DFT results

Task: estimate the r2SCAN + Landauer transport result for F at the Σ11 STGB (boundary plane (332), tilt axis [1-10]) in fcc Cu (on Cu sites, solute coverage 3.34 atoms/nm²) (remark: this method missed its lab check on pure metals' clean boundaries; the solute changed the boundary's structure; may not be converged).
Answer: specific resistance added to the clean boundary's 0.318 fΩ m², specific resistance 0.501 fΩ m², mean electron reflection probability 36.0 % and Landauer conductance per area 0.7188 ×10¹⁵ S/m²